Computed values

Formula & Case & Method & Remark & Result \\
\hline
amorphous Al$_{2}$O$_{3}$ on single-layer WSe$_{2}$ & Al atom (bonded to 4 O at 1.68 to 1.84 Å; 1.7 Å from the defect's centre; 2.4 Å into the amorphous Al2O3 from the interface) at an O dangling bond (backed by two Al) (charge -1; 1.5 Å into the amorphous Al2O3 from the interface) in a stack & HSE06 ΔSCF on HSE06+D3(BJ) geometries & atoms' shifts narrowly missed their lab check; one small model of the interface; the frozen core made Al's shifts 12% off in test molecules & ΔE$_{B}$(Al 2p) relative to the same atom in the defect-free system -1.43 eV \\
reaction (CH3)2NNH2* → N(CH3)2* + NH2* on Ir(111) precovered with 1.9 (MeCp) per nm² & 1.61 nm² cell & harmonic transition-state theory on RPBE//rev-vdW-DF2 & may be too fast, as any rise to the separated fragments isn't counted & 200 °C forward rate constant, log10(k/s⁻¹) 6.1; 300 °C forward rate constant, log10(k/s⁻¹) 7.1; 400 °C forward rate constant, log10(k/s⁻¹) 7.9 \\
InAs (F-43m) with Hg on 3.12% of the In sites (5.6×10²⁰ cm⁻³) & periodic array of neutral dopants, at the undoped r2SCAN+rVV10 lattice, no spin-orbit coupling & HSE06 on r2SCAN geometries & not checked against measurements & E$_{F}$ depth below E$_{V}$ (undoped host in the RBA, same hole density p) 0.190 eV; DOS(E$_{F}$) of the pristine host under equivalent rigid-band hole doping 4.5e+21 per eV per cm³ \\
F/SiO$_{2}$(0001) (α-quartz, F coverage 9.7 nm⁻²) & etch step (*O)2SiF2 + HF(g) + H2O(g) → (*O)SiF3 + *OH + H2O(g) (HF breaking the Si-O back bond, with H2O as the proton's relay), 1.44 nm² cell & r2SCAN+rVV10 & one edge is a state of the slab's back & computed band gap of the thin slab before the reaction step, including surface states 6.57 eV \\
clean ($\bar{1}$11)-oriented slab of monoclinic ZrO$_{2}$ & ligand transfer O* + COF2 → O-COF* + F*, which hands F to a top Zr atom (originally bonded to 6 O), 1.33 nm² cell & r2SCAN+rVV10 & - & ZPE correction to the adsorption energy before reaction 0.06 eV \\
a-GaZnO (Ga:Zn = 5:1) & O atom (bonded to 2 Ga and 1 Zn at 1.79 to 2.20 Å), defect-free, quenched sample 3 & r2SCAN & such values missed their lab check; a learned potential made the glass & ¹⁷O NMR quadrupolar coupling parameter C_Q -5.13 MHz; asymmetry parameter of the nuclear quadrupole interaction 0.62 \\
Ga vacancy near the interface of SiO$_{2}$ on the polar faces of Al$_{0.25}$Ga$_{0.75}$N & 1.2 Å into the Al0.25Ga0.75N from interface 2, the N face, (000-1), of Al0.25Ga0.75N against SiO2, at a site bonded to 4 N & r2SCAN & one site in one model; a metastable level in HSE06; includes a wider rearrangement of the stack; not converged with the cell's size; the same calculation in HSE06 missed its lab check & +1/0 trap level above the Al$_{0.25}$Ga$_{0.75}$N valence band edge 1.39 eV \\
a-InGaO (In:Ga = 1:2) & In atom (bonded to 7 O; 3.36 Å from the defect) at an O vacancy holding two H (charge +2; as one H on metal and a hydroxyl; the missing O was bonded to 1 In and 2 Ga; nearest metals Ga at 1.9 Å, In at 2.2 Å, Ga at 2.5 Å, Ga at 2.8 Å and Ga at 3.6 Å) & LAK on r2SCAN geometries & such values missed their lab check, which had only other elements; a learned potential made the glass & ¹¹⁵In nuclear quadrupole coupling constant (C_Q) 273 MHz \\